Simulation summary

formula, symmetry, functional, harmonic mean of the directional hole effective masses [m0], Voigt–Reuss–Hill shear modulus [GPa], Hill Young's modulus EH [GPa], maximum phonon frequency at Γ (simulation cell) [cm⁻¹], Voigt-Reuss-Hill Poisson ratio ν_VRH, longitudinal wave velocity of the polycrystalline aggregate [km s⁻¹]
ordered In₀.₅Al₀.₅S₀.₅Te₀.₂₅Se₀.₂₅, Pm, PBEsol, 0.461, 19.06, 46.24, 431.1, 0.213, 3.298